Simulation summary

compound; symmetry; case; method; result
Mg2 Sc1 Sn1; P4/mmm, No. 123; -; BEEF-vdW; lowest zone-centre optic mode frequency (negative when imaginary) 141.9 1/cm
Br1 Cl2 Ga1; P1, No. 1; at the lattice parameters of InBrCl2; PET-OMAD-S+D3(BJ) (machine-learned potential); lowest zone-centre optic mode frequency (negative when imaginary) 61.03 1/cm
TaN; P-62m; -; GGA-PBEsol; lowest zone-centre optic mode frequency (negative when imaginary) 148.1 1/cm
Cl2 F4 In1 Tl1; C2/m, No. 12; -; r2SCAN+D3(BJ)-ATM; "lowest zone-centre optic mode frequency (negative when imaginary) 65.29 1/cm; mean electronic dielectric constant ε_∞ 3.161; long-wavelength index of refraction (isotropic average) 1.778"
Sr2PdPtAs2; Pc; -; HSE; lowest zone-centre optic mode frequency (negative when imaginary) 63.88 1/cm
Li2 Se3 Si1; Cc, No. 9; -; GGA-PBEsol; "lowest zone-centre optic mode frequency (negative when imaginary) 53.16 1/cm; mean electronic dielectric constant ε_∞ 5.309; long-wavelength index of refraction (isotropic average) 2.304"
Al3 Ga3 P2 Sb4; P3m1, No. 156; ε_[11-20] = +1.5%, uniaxial; GGA-PBEsol; lowest zone-centre optic mode frequency (negative when imaginary) 30.04 1/cm
Al1 As2 Ga2 P1; I-4m2, No. 119; -; r²SCAN; "lowest zone-centre optic mode frequency (negative when imaginary) 87.25 1/cm; isotropic average of the lattice thermal conductivity tensor at 300 K 45.36 W/m-K; lattice thermal conductivity perpendicular to the c axis at 300 K 50.48 W/m-K; average lattice thermal conductivity of the isotopically pure crystal at 300 K 46.61 W/m-K"
Ag1 Ga1 Hf1; P-6m2, No. 187; -; PET-OMAD-S (machine-learned potential); lowest zone-centre optic mode frequency (negative when imaginary) 81.97 1/cm
Br1 I1; P21/c, No. 14; at 4 GPa; PBEsol+D3; lowest zone-centre optic mode frequency (negative when imaginary) 25.69 1/cm
Al1 C2 Mo4 Zn1; P-6m2, No. 187; -; PET-MAD-S 1.6 (machine-learned potential); lowest zone-centre optic mode frequency (negative when imaginary) 71.28 1/cm
Ca1 In2 O4; Fd-3m, No. 227; -2.4% equibiaxial strain in (001); HSE; lowest zone-centre optic mode frequency (negative when imaginary) 92.03 1/cm
Ni1 Pt1 W2; Pmm2, No. 25; -; MACE-MPA-0 (machine-learned potential); lowest zone-centre optic mode frequency (negative when imaginary) 63.56 1/cm
rock-salt BaTe; Fm-3m, No. 225; +3% equibiaxial strain in (110); LAK; lowest zone-centre optic mode frequency (negative when imaginary) 70.26 1/cm
tetragonal YC2; -; ε_[110] = -1%, uniaxial; CHGNet 0.3.0 (machine-learned potential); lowest zone-centre optic mode frequency (negative when imaginary) 144.2 1/cm
Hf1 Pt1 S1 Se3; P3m1, No. 156; -; rVV10; lowest zone-centre optic mode frequency (negative when imaginary) 23.25 1/cm